First-principles data

When Os(Ti) in rutile (titania) (charge 0, spin 1, about D2h symmetry, nucleus: O with 3 Ti at 1.94 to 1.98 Å, 4.59 Å from the atom with the most spin, mean of 8 alike) is calculated with r²SCAN on HSE06 geometries (remark: in a test radical the isotropic part was over 25% off the all-electron value), the isotropic ¹⁷O hyperfine coupling a is -0.20 MHz and the axial ¹⁷O hyperfine coupling b (A∥ = a + 2b) is -0.29 MHz.